DFT results

formula & symmetry & system & functional & density of states within about 0.2 eV of the Fermi level [states/eV per atom] \\
\hline
Ti2AlN & P63/mmc & (11-20) surface, 7.5 Å film & LDA & 0.656 \\